DFT results

H_i defect in amorphous In-Ti oxide, cation ratio In:Ti = 5:1, averaged over sites / HISS (remark: a learned potential made the glass; not checked against measurements; some of its traps are shallow in r2SCAN, and may ionise in a larger cell) / energy as a hydroxyl beside two trapped electrons less that as a hydride (charge -1): -0.46 eV